DFT results

At the ωB97M-V//ωB97X-D3(BJ) level, the gas-phase dissociation Ta(NtBu)Cl3 → Ta(NtBu)Cl2 + Cl (remark: not checked against measurements) shows a bond dissociation energy at 0 K of 4.89 eV. At the HSE06-D3(BJ)//r2SCAN+rVV10 level, the reaction PH3(g) → PH2* + H* (dissociative adsorption; PH2 goes to the Si atom and H to the Sb atom) at the two atoms of one dimer (bare Si and bare Sb) on clean Si(001) 2×1 (2.36 nm² cell) (remark: r2SCAN+rVV10 missed its lab check on barriers; its electronic state is in doubt) shows a transition-state energy (relative to the separated reactants) of 0.20 eV and a reverse barrier of 0.91 eV. At the scalar-relativistic r2SCAN level, an isolated neutral Na–Os atom pair (lowest electronic state found, the interaction energy over the bare nuclei's repulsion) (remark: not checked against measurements) shows a screening function (0.6 Å apart) of 0.0332, a screening function (0.7 Å apart) of 0.0225 and a screening function (0.8 Å apart) of 0.0158. According to harmonic transition-state theory on RPBE//rev-vdW-DF2, the reaction Sc(Me-amd)Cp2* → Sc(cyclo[CCHCHCHCH])(Me-amd)(Cp)* + H* on Al/Sc-terminated Al3Sc(111) (Me-amd: N,N'-dimethylacetamidinate) (remark: a lower path, on which other bonds change too, may exist) has a log10 of the backward rate constant in s⁻¹ (300 °C, per site at unit coverages) of 2.1 and a log10 of the reaction probability per collision from the gas (300 °C) of -17.9.